First-principles data

With r2SCAN+rVV10, we obtain for C14H11DyN2O11 (P-1) a distance to the next valence band of 0.02 eV.

With r2SCAN, we obtain for O9W2Y2 (P-1) a distance to the next valence band of 0.13 eV.

With r2SCAN, we obtain for Al2BiS4 (P4/nnc) a distance to the next valence band of 0.00 eV.

With r2SCAN+rVV10, we obtain for HfRb2Se6Y2 (C2/m) a distance to the next valence band of 0.00 eV.

With r2SCAN+rVV10, we obtain for monohydrocalcite (CaCO3·H2O) a distance to the next valence band of 0.00 eV.

Calculations on C40H24F4N2O8Rh2 (P-1) with r2SCAN+rVV10 yield a distance to the next valence band of 0.08 eV.

Calculations on LiTlTc2O8 (C2/m) with r2SCAN yield a distance to the next valence band of 0.53 eV.

With r2SCAN+rVV10, we obtain for Cs2CuNbS4 (Fddd) a distance to the next valence band of 0.00 eV.

Calculations on Tl2HgSnSe4 (I-42m) with r2SCAN+rVV10 yield a distance to the next valence band of 0.95 eV.

Calculations on BrCuGa2Se3 (Cm) with r2SCAN+rVV10 yield a distance to the next valence band of 0.25 eV.

Calculations on Hf2N2O (P1) with r2SCAN yield a distance to the next valence band of 0.16 eV.

With r2SCAN, we obtain for Na2O4Pd3 (Immm) a distance to the next valence band of 0.73 eV.

With r2SCAN+rVV10, we obtain for Bi4S3Te3 (R3m) a distance to the next valence band of 0.20 eV.

Calculations on Al3ClK4O12Si3 sodalite with r2SCAN yield a distance to the next valence band of 0.00 eV.

With r2SCAN, we obtain for AlO4P (C2) a distance to the next valence band of 0.00 eV.

With r2SCAN, we obtain for AlCa2InS5 (Cmc2_1) a distance to the next valence band of 0.06 eV.

With r2SCAN+rVV10, we obtain for C14H14N2O2S2 (P-1) a distance to the next valence band of 0.00 eV.

Calculations on C12H5N5O2S6 (P-1) with r2SCAN+rVV10 yield a distance to the next valence band of 0.00 eV.

Calculations on Ba4I2NP (P2/m) with r2SCAN+rVV10 yield a distance to the next valence band of 0.06 eV.

With r2SCAN+rVV10, we obtain for I-AuBr (I41/amd) a distance to the next valence band of 0.46 eV.

With r2SCAN, we obtain for LaP5 (P21/m) a distance to the next valence band of 0.25 eV.

Calculations on BaUO2(PO4)F (P21/c) with r2SCAN yield a distance to the next valence band of 0.00 eV.

With r2SCAN+rVV10, we obtain for Cl8Ga2HgSr (R-3) a distance to the next valence band of 1.89 eV.

Calculations on Ca2MgO3 (Immm) with r2SCAN yield a distance to the next valence band of 0.00 eV.